According to B3LYP-D4/C-PCM, the second transition state for Si–O bond cleavage in Si(OSiH3)F2-OSiH3 (SiO2 cluster model) by HF in aqueous solution (1 further explicit water, etchant at 1 mol/L, associative path; at this point: H transfer) has a Si–O distance to the leaving group of 1.820 Å and a modulus of the imaginary frequency ω_i of 71 cm^-1.
At the PBEsol level, the band of the Si-H stretch of SiH bonded to three Si (one mode per cell) at the reacting site after the step Si2H6(g) → Si2H5* + H* (at the two atoms of one dimer (bare Si and bare Si)) on otherwise H-terminated Si(001)-2×1 (cell covering 2.4 square nanometres) (remark: the product may have lower forms) shows a band position (harmonic approximation) of 2093 cm^-1.